We ran PBEsol on diffusion of Pd along the fcc Cu Σ5 (310)[001] symmetric tilt GB (remark: the same calculation in r2SCAN missed its lab check) and found that its relative stability of substitutional Pd (energy above the lowest-energy Pd state there) is 0.00 eV, its energy of the Pd–vacancy pair on the Cu lattice sites above the Pd ground-state configuration there is 0.76 eV and its Pd interstitial(cy) energy relative to the Pd ground-state configuration there is 0.28 eV.